Calculated properties

When trigonal Ga₂Na₂STe₃ [No. 156] is calculated with r2SCAN+D3(BJ) (remark: without LO-TO splitting), the top zone-centre optical mode is 356 cm^-1. We ran PET-OMAD-S (machine-learned potential) on tetragonal AlNaSe₂ [No. 122] (remark: without LO-TO splitting) and found that its top zone-centre optical mode is 375 cm^-1. We ran DFT (r2SCAN) on orthorhombic VTi₂Si₃ [No. 38] (under an applied pressure of 12 GPa) (remark: without LO-TO splitting) and found that its top zone-centre optical mode is 457 cm^-1. We ran PET-OMat-S (machine-learned potential) on tetragonal CuHf₃ [No. 123] (same cell size and shape as Hf₃Pd) (remark: without LO-TO splitting) and found that its top zone-centre optical mode is 144 cm^-1. When rhombohedral Sn₂GeSi₂ [No. 166] (biaxial ε_∥ = +1.6%, (0001) plane) is calculated with DFT (PBEsol) (remark: without LO-TO splitting), the top zone-centre optical mode is 383 cm^-1. We ran hybrid DFT (HSE06) on ZrIrNiSi2 [I-4m2] (remark: without LO-TO splitting) and found that its top zone-centre optical mode is 555 cm^-1. We ran PET-MAD-S 1.6 (machine-learned potential) on orthorhombic AuW₅ [No. 65] (remark: without LO-TO splitting) and found that its top zone-centre optical mode is 198 cm^-1. When orthorhombic AlAsO₄ [No. 65] is calculated with DFT (r2SCAN) (remark: without LO-TO splitting), the top zone-centre optical mode is 863 cm^-1. When monoclinic Zn₂Hg₂Se₃Te [No. 8] is calculated with DFT (r2SCAN) (remark: without LO-TO splitting), the top zone-centre optical mode is 210 cm^-1. When rhombohedral BiFeLa₃ [No. 160] (biaxial ε_∥ = -2%, (0001) plane) is calculated with hybrid DFT (HSE06) (remark: without LO-TO splitting), the top zone-centre optical mode is 141 cm^-1. We ran DFT (r2SCAN) on BaMnWO6 [P312] (-1% uniaxial strain along [11-20]) (remark: without LO-TO splitting) and found that its top zone-centre optical mode is 803 cm^-1. When SrAlF6 [Fm-3m] (+3.6% biaxial strain in the (001) plane) is calculated with DFT (PBEsol) (remark: without LO-TO splitting), the top zone-centre optical mode is 595 cm^-1.